Computed values

## Pt3Ir2CuAl6 [No. 65], on the lattice of Pt3Ni2CuAl6
LDA results
electronic DOS in a window of about ±0.4 eV centered on the Fermi energy: 0.307 states/eV per atom